4H-SiC (space group P63mc), Be on Si's site next to interstitial H, in its lowest form at each charge by DD-r2SCAN (remark: not checked against measurements) -> relaxation volume (charge 0) 3.1 Å³, slope of the formation energy with tensile biaxial strain in the (001) plane (charge 0) 8 meV/%, slope of the formation energy with tensile strain under uniaxial stress along [100] (charge 0, minimum over orientations) -33 meV/%, slope of the formation energy with tensile strain under uniaxial stress along [100] (charge 0, maximum over orientations) 21 meV/%